Simulation summary

At the rev-vdW-DF2 level, an ordered monolayer of the thiol C8H18S (R-SH → RS* + ½ H2, R = octyl) on adsorbate-free Cu(111) surface (molecular coverage 3.64 nm⁻², 1 per periodic cell) (remark: not checked against measurements; without the metal adatoms that real thiolates bind) shows a reaction energy per molecule (from the uncoated surface and the gas, negative if favourable) of -1.74 eV and a reaction energy per area (from the uncoated surface and the gas, negative if favourable) of -6.3 eV/nm².